Calculated properties

| Crystal | Space group | Case | Theory | Remark | Substitutional energy [eV] |
|---|---|---|---|---|---|
| triclinic Ta3Nb5As3P5 | P1, no. 1 | Ge_P center (next to 6 Nb), 1 in 10 | DFT-HSE06 | doubtful: it includes the strain energy of another functional's geometry | 1.93 |
| 1T-TiS2 | P-3m1 | Re substituting for Ti, 1 in 9 | r2SCAN+D3(BJ) | - | 3.88 |
| Fe3O4 | I41/amd | Si substituting for Fe (4-fold site), 1 in 12 | DFT (LDA) | doubtful: it includes the strain energy of another functional's geometry | -4.79 |
| Mg3CdZn2S6 | Cm | Al substituting for Mg (site 1 of 3), 1 in 9 | r2SCAN+D3(BJ) | - | 2.55 |
| rhombohedral Sc3Pd2 | R-3, no. 148 | Lu_Sc center (10-fold site), 1 in 18 | r2SCAN-L | doubtful: it includes the strain energy of another functional's geometry | 0.00 |
| triclinic Cu4In3AlSe8 | P1, no. 1 | Sn_In center (site 3 of 3), 1 in 6 | r2SCAN-L | doubtful: it includes the strain energy of another functional's geometry | 1.23 |
| cubic Fr2AgBiI6 | Fm-3m, no. 225 | Pb_Bi center, 1 in 4 | PET-MAD-S 1.6 (machine-learned potential) | - | -0.87 |
| monoclinic La6AgGa | C2/m, no. 12 | Zn_Ag center, 1 in 4 | DFT-HSE06 | - | -0.18 |
| orthorhombic SrPd12 | Immm, no. 71 | Cu_Pd center (site 2 of 3), 1 in 24 | DFT-PBEsol | doubtful: it relaxed to a cell whose proportions differ from the given one's by over 8% | -0.08 |
| tetragonal Mg3BN3 | P4/mmm, no. 123 | In_B center, 1 in 8 | DFT-HSE06 | doubtful: it includes the strain energy of another functional's geometry | 5.46 |
| monoclinic ScGa5Al2N8 | Cm, no. 8 | Fe_Ga center (site 5 of 5), 1 in 10 | DFT-HSE06 | - | 1.10 |
| cubic Fr2TlRhF6 | Fm-3m, no. 225 | Zn_Tl center, 1 in 4 | DFT-r2SCAN | - | 2.27 |
| tetragonal V6MoRu | P4/mmm, no. 123 | Mn_V center (site 1 of 3), 1 in 24 | PET-OMat-S (machine-learned potential) | - | -0.24 |
| tetragonal In2Au2Sn3 | I4mm, no. 107 | Hg_In center (12-fold site), 1 in 10 | PET-OMat-S (machine-learned potential) | doubtful: it relaxed to a cell whose proportions differ from the given one's by over 8% | 0.12 |
| Sr3Nb4O12 | Im-3 | Ta substituting for Nb, 1 in 8 | r2SCAN+SOC | - | -0.52 |
| Sc4InN3 | P63/mmc | Ta substituting for Sc (3-fold site), 1 in 24 | DFT-HSE06 | doubtful: it includes the strain energy of another functional's geometry | 1.52 |